{"formula": "Hf3As4P2S6", "sg": "C2/m", "xc": "r2SCAN+rVV10", "magnetization M [μB per atom]": 0.00}
{"formula": "KTi3Cl6", "sg": "R-3", "xc": "r2SCAN+rVV10", "remark": "the magnetic order is undecided", "magnetization M [μB per atom]": 0.00}
{"formula": "Fe2Be3Ga", "sg": "R-3m", "xc": "r²SCAN", "magnetization M [μB per atom]": 0.83}
{"formula": "CoSe", "sg": "F-43m", "xc": "r2SCAN+rVV10", "magnetization M [μB per atom]": 0.00}
{"formula": "RbEuO2", "sg": "R-3m", "xc": "r2SCAN+rVV10", "remark": "the magnetic order is undecided", "magnetization M [μB per atom]": 1.50}
{"formula": "half-Heusler NbFeSb", "xc": "r²SCAN", "magnetization M [μB per atom]": 0.00}
{"formula": "BaPt4B4", "sg": "I4/m", "xc": "GGA-PBE", "magnetization M [μB per atom]": 0.00}
{"formula": "Li2CuGeO4", "sg": "P4/nmm", "xc": "r²SCAN", "magnetization M [μB per atom]": 0.00}
{"formula": "V2B2As", "sg": "P-6m2", "xc": "GGA-PBE", "magnetization M [μB per atom]": 0.00}
{"formula": "CsInCl3", "sg": "Fm-3m", "xc": "r2SCAN+rVV10", "magnetization M [μB per atom]": 0.00}
{"formula": "BaTaS3", "sg": "P63/mmc", "xc": "GGA-PBE", "magnetization M [μB per atom]": 0.00}
{"formula": "artroeite (PbAl(OH)2F3)", "xc": "r2SCAN+rVV10", "magnetization M [μB per atom]": 0.00}
{"formula": "Be2CrF7", "sg": "P63/mmc", "xc": "r2SCAN+U", "magnetization M [μB per atom]": 0.00}
{"formula": "P3BrCl14", "sg": "I4/m", "xc": "r2SCAN+rVV10", "magnetization M [μB per atom]": 0.00}
{"formula": "K3Mo2Br3Cl6", "sg": "P1", "xc": "r2SCAN+U+rVV10", "magnetization M [μB per atom]": 0.00}
{"formula": "MnAs2O7", "sg": "P21", "xc": "r2SCAN+U", "remark": "the magnetic order is undecided", "magnetization M [μB per atom]": 0.00}
{"formula": "Eu2Ir2GaSn3", "sg": "Cm", "xc": "DFT-LDA", "magnetization M [μB per atom]": 1.70}
{"formula": "Sc2CuGa8", "sg": "P4/mmm", "xc": "r²SCAN", "magnetization M [μB per atom]": 0.00}
{"formula": "ZrMnCoIr", "sg": "F-43m", "xc": "r²SCAN", "magnetization M [μB per atom]": 1.29}
{"formula": "rhodplumsite (Rh3Pb2S2)", "xc": "r²SCAN", "magnetization M [μB per atom]": 0.00}
{"formula": "MnI2", "sg": "Fd-3m", "xc": "r2SCAN+U", "remark": "the magnetic order is undecided", "magnetization M [μB per atom]": 1.67}
{"formula": "CdMnO2", "sg": "P4/mmm", "xc": "r2SCAN+U", "magnetization M [μB per atom]": 0.00}
{"formula": "CrTiCl4", "sg": "C2/c", "xc": "r2SCAN+U+rVV10", "magnetization M [μB per atom]": 0.00}
{"formula": "TbYCl6", "sg": "P-6", "xc": "vdW-DF-cx", "remark": "4f moments left out", "magnetization M [μB per atom]": 0.00}
{"formula": "LiNi2Be", "sg": "Fm-3m", "xc": "r²SCAN", "magnetization M [μB per atom]": 0.00}
{"formula": "beta-Nb2C", "xc": "r2SCAN+rVV10", "magnetization M [μB per atom]": 0.00}
{"formula": "RbTiF4", "sg": "P4/mbm", "xc": "r2SCAN+U", "magnetization M [μB per atom]": 0.00}
{"formula": "Pt8Cu5Al2", "sg": "I4/m", "xc": "r²SCAN", "magnetization M [μB per atom]": 0.00}
{"formula": "LaRuAuP2", "sg": "P4/nmm", "xc": "r²SCAN", "magnetization M [μB per atom]": 0.00}
{"formula": "BaNiBN", "sg": "P4/nmm", "xc": "GGA-PBE", "magnetization M [μB per atom]": 0.00}
{"formula": "K2TlRhF6", "sg": "Pc", "xc": "GGA-PBEsol", "magnetization M [μB per atom]": 0.00}
{"formula": "Na4P2O7", "sg": "Cm", "xc": "r²SCAN", "magnetization M [μB per atom]": 0.00}